Calculated properties

formula & system & theory & a-axis length [Å] & length of lattice vector c [Å] & average distance from the impurity site to the 4 nearest atoms [Å] & ΔV$_{atom}$/V$_{atom}$ [%] \\
\hline
4H-SiC & Sb-on-Si substitution (site 2 of 2), site fraction 1/16 & DFT-PBEsol & 3.117 & 10.17 & 2.060 & 2.808 \\